Calculations on an O vacancy near the interface of SiO2 on Si0.5Ge0.5(001) strained to Si (2.1 Å into the amorphous SiO2 from interface 2, at a site bonded to 2 Si) with HSE06 hybrid DFT (remark: one site in one model; shallow levels aren't counted) yield a stable charge across the gap of Si0.5Ge0.5 of 0.00 e.